Simulation summary

r2SCAN+rVV10 gives a V_O–NH complex near the a-HfO2/monolayer WS2 interface (d_int = 1.1 Å (in a-HfO2, from interface #1)) (remark: one site in one model; a metastable level in HSE06; the glass itself may hold the carrier; the same calculation in HSE06 missed its lab check) a trap energy above the valence band of 1L WS2, +1/0 transition of 0.21 eV.